First-principles data

| crystal | symmetry | system | method | remark | ρ [g/cm³] | volume change relative to the perfect crystal with the same number of lattice sites (uncertainty at least 0.5 percentage points) [%] |
|---|---|---|---|---|---|---|
| tetragonal CuAl2 | I4/mcm, #140 | randomly placed interstitial B atoms, c = 2.9/100 per lattice site | DFT (PBEsol) | the interstitials may not be on their most stable site | 4.47 | 1.5 |